Calculated properties

| Compound | Symmetry | Functional | Average volume per atom [Å^3/atom] |
|---|---|---|---|
| hafnium vanadium germanide (HfVGe) | P4/nmm | PBEsol | 16 |